DFT results

r2SCAN+rVV10 run on TiAl(101) (P4/mmm) on top of AlN(11-20) (P63mc) (remark: this method failed a lab check: work of separation) finished: work of separation = 2.28 J/m²
r2SCAN+rVV10 run on La2O3(0001) (P-3m1) on top of InSe(0001) (P63/mmc) finished: work of separation = 0.420 J/m², shortest distance across = 3.36 Å, interface dipole = 0.0550 eV
r2SCAN+rVV10 run on Fm-3m BaTe(100) on Ia-3 Sc2O3(100) finished: work of separation = 0.945 J/m², shortest distance across = 2.42 Å, interface dipole = 0.712 eV
r2SCAN+rVV10 run on SiGe(110) (F-43m) on top of PbTiO3(100) (P4mm) finished: work of separation = 1.03 J/m², shortest distance across = 1.62 Å, interface dipole = 1.13 eV
r2SCAN+rVV10 run on NaMgF3(010) (Pnma) on top of Ba3SiO5(110) (I4/mcm) finished: work of separation = 1.39 J/m², shortest distance across = 1.95 Å, interface dipole = 0.749 eV
r2SCAN+rVV10 run on FeCo(110) (Pm-3m) on top of SrTiO3(100) (Pm-3m), coincidence cell 2 (remark: this method failed a lab check: work of separation) finished: work of separation = 1.69 J/m²
r2SCAN+rVV10 run on BeO(10-10) (P63mc) on top of AlGaN2(010) (Pmc21) [wurtzite (10-10)] finished: work of separation = 0.966 J/m², shortest distance across = 1.70 Å, interface dipole = -0.0248 eV
r2SCAN+rVV10 run on Al(110) (Fm-3m) on top of InPO4(112) (Cmcm) (remark: this method failed a lab check: work of separation) finished: work of separation = 1.65 J/m²